{"formula": "Na2MnVSe4", "sg": "P2/m, monoclinic", "xc": "r²SCAN", "on-site magnetic moment m_Mn [μB]": 3.99, "on-site magnetic moment m_V [μB]": 1.95}
{"formula": "La2Rh3PdP4", "sg": "P-4m2, tetragonal", "xc": "r²SCAN", "5d-projected electron count per La site in the occupied bands": 2.3, "normalized first moment of the occupied La 5d projected density of states about EF [eV]": -3.06, "4f-projected electron count per La site in the occupied bands": 0.2, "normalized first moment of the occupied La 4f projected density of states about EF [eV]": -2.14, "4d-projected electron count per Rh site in the occupied bands": 8.3, "normalized first moment of the occupied Rh 4d projected density of states about EF [eV]": -3.17}
{"formula": "Hg2Te2Cl", "sg": "P-1", "xc": "r2SCAN+rVV10", "computed bandgap [eV]": 1.1}
{"formula": "BeAlSiO4(OH)", "sg": "P21/c", "xc": "r²SCAN", "electron band mass [m₀]": 0.48}
{"formula": "PdAuZn2", "sg": "Fm-3m", "xc": "r²SCAN", "ΔEf [eV/atom]": -0.4}
{"formula": "Zr2Pd3Au", "sg": "P4mm, tetragonal", "xc": "r²SCAN", "unscreened Drude plasma frequency ħω_p [eV]": 4.02, "smallest principal Drude plasma energy ħω_p [eV]": 3.46, "lowest plasmon energy [eV]": 11.29, "opaque-surface solar absorptance α_sol [%]": 52, "VLT (10 nm film) [%]": 31, "hyperbolic window width [eV]": 0.00}
{"formula": "Ba2Mg15Ag2", "sg": "R-3m, rhombohedral", "xc": "r²SCAN", "plasma energy [eV]": 3.63, "root-mean-square Fermi velocity [×10⁵ m/s]": 4.96, "ρ0λ product [×10⁻¹⁶ Ω m²]": 20.3, "min. plasma freq. [eV]": 3.10, "ωp,max [eV]": 4.50, "ρ0λ along the best axis [×10⁻¹⁶ Ω m²]": 14.0}
{"formula": "Ba2Mg12Pt7", "sg": "P-6", "xc": "r²SCAN", "mean Ba Bader volume [Å^3]": 26.1, "mean Mg Bader volume [Å^3]": 6.8, "mean Pt Bader volume [Å^3]": 42.6}
{"formula": "Y2(SeO3)3 (yttrium(III) selenite)", "sg": "P63/m, hexagonal", "xc": "r²SCAN", "mean Y Bader volume [Å^3]": 13.1, "mean Se Bader volume [Å^3]": 19.4, "mean O Bader volume [Å^3]": 18.3}
{"formula": "MnFe2Ni", "sg": "I4/mmm", "xc": "r²SCAN", "plasma energy [eV]": 4.41, "root-mean-square Fermi velocity [×10⁵ m/s]": 3.71, "ρ0λ product [×10⁻¹⁶ Ω m²]": 10.7, "min. plasma freq. [eV]": 4.07, "ωp,max [eV]": 4.57, "ρ0λ along the best axis [×10⁻¹⁶ Ω m²]": 10.2}
{"formula": "Bi2FeO6", "sg": "P42/mnm, tetragonal", "xc": "r2SCAN+U", "ρλ along the worst axis [×10⁻¹⁶ Ω m²]": 39.3, "current spin polarization [%]": -7}
{"formula": "Li2Ag3PuO6", "sg": "C2/m, monoclinic", "xc": "r²SCAN", "compression modulus [GPa]": 77}
{"formula": "Sc5HfN5", "sg": "C2/m, monoclinic", "xc": "r²SCAN", "real part of the dielectric function at 633 nm": 0.47, "absorptive part ε2 of the complex permittivity for 633 nm light": 7.6}
{"formula": "Zr3Ni2Zn3", "sg": "P-62m, hexagonal", "xc": "r²SCAN", "compression modulus [GPa]": 124}
{"formula": "NaMnO2", "sg": "Pmmn", "xc": "r2SCAN+U", "separation of the two highest valence bands in the VBM spin channel [eV]": 0.50}
{"formula": "Cu3(SeO3)2I2", "sg": "C2/m, monoclinic", "xc": "r2SCAN+U+rVV10", "TCW [K]": -356}
{"formula": "RbAgMg2F6", "sg": "P4/mmm, tetragonal", "xc": "r²SCAN", "in-plane (ab) hole effective mass [m₀]": 2.8}
{"formula": "CaH2P2O7", "sg": "C2/c", "xc": "r²SCAN", "H NQCC (absolute value) [MHz]": 0.161, "highest NQR transition frequency for H [MHz]": 0.126, "Vzz(P) [×10²¹ V/m²]": -5.93, "EFG asymmetry parameter η at the P site": 0.77}
{"formula": "AgV2S4", "sg": "P3m1, trigonal", "xc": "HSE06", "computed bandgap [eV]": 0.0}
{"formula": "BaCa2RhO5", "sg": "Immm, orthorhombic", "xc": "r²SCAN", "hole effective mass along a [m₀]": 1.7, "hole mass along the b-axis [m₀]": 3.3, "hole effective mass along the c axis [m₀]": 36}
{"formula": "Bi2CdZrO6", "sg": "R3, rhombohedral", "xc": "r2SCAN shifted to the HSE06 gap + SOC", "ordinary-ray index of refraction at a wavelength of 589 nm": 2.46, "real part of the refractive index for E ∥ c at 589 nm": 2.35}
{"formula": "CaNd2Po4", "sg": "P2/m, monoclinic", "xc": "HSE06", "remark": "4f levels left out", "computed Eg (direct) [eV]": 0.82}
{"formula": "Rh5Ge2As", "sg": "Pbam", "xc": "r²SCAN", "4s-projected electron count per As site in the occupied bands": 1.5, "normalized first moment of the occupied As 4s projected density of states about EF [eV]": -12.81, "4p-projected electron count per As site in the occupied bands": 3.3, "normalized first moment of the occupied As 4p projected density of states about EF [eV]": -5.39}
{"formula": "Zr6Sb2P", "sg": "P-62m, hexagonal", "xc": "r²SCAN", "plasma energy [eV]": 2.36, "root-mean-square Fermi velocity [×10⁵ m/s]": 2.27, "ρ0λ product [×10⁻¹⁶ Ω m²]": 23.2, "min. plasma freq. [eV]": 2.26, "ωp,max [eV]": 2.55, "ρ0λ along the best axis [×10⁻¹⁶ Ω m²]": 19.0}